Calculated properties

According to a learned potential, Reuss's bound at 300 K, on a structure that the potential relaxed and DFT didn't, orthorhombic MnZnB4 [Pbam, #55] has a Reuss bulk modulus at 300 K by a learned potential of 168.7 GPa.
According to DFT (r2SCAN), orthorhombic BiHg2F5 [Pmc21, #26] has a density of 7.83 g/cm³ and a cohesive energy of 2.89 eV/atom.
According to Boltzmann equation in r2SCAN+rVV10, PdZrSe2S2 [P-3m1] (temperature: 300) has a mean lattice thermal conductivity at 300 K by the Boltzmann equation in r2SCAN of 19.21 W/(m K).
At the DFT (r2SCAN) level, tetragonal Li7SrAg [P4/mmm, #123] shows a volume of 23.2 Å³/atom.
At the PBEsol with the coupling to phonons level, trigonal Lu2NH2 [P-3m1, #164] shows a Sommerfeld coefficient γ of 3.94 mJ/(mol K²).
According to hybrid DFT (HSE06), tetragonal ordered Mg0.5Hg0.5Se [P-4m2, #115] has a calculated least direct gap of 1.51 eV.
At the r2SCAN+rVV10 level, tetragonal KAuBr2 [I-42m, #121] shows an energy of formation of -1.03 eV/atom.
According to DFT (r2SCAN), hexagonal LiLaI2 [P-6m2, #187] has an energy of formation of -1.28 eV/atom.
According to hybrid DFT (HSE06), tetragonal Ba2ZnF6 [I4/mmm, #139] has a calculated least direct gap of 8.12 eV.
According to anisotropic Eliashberg theory in PBEsol, tetragonal NaZnSb [P4/nmm, #129] has a superconducting temperature by anisotropic Eliashberg theory of 1.9 K.
At the r2SCAN+rVV10, for the best-conducting or the mean polarisation level, KBi2Po2 [R-3m] (remark: above a zero of ε1 at 1.90 eV that is too damped to count) shows an energy of the lowest plasmon for the best-conducting or the mean polarisation of 12.10 eV.
At the r2SCAN+rVV10 level, rhombohedral MgBeAlCl7 [R3, #146] shows an energy of formation of -1.85 eV/atom.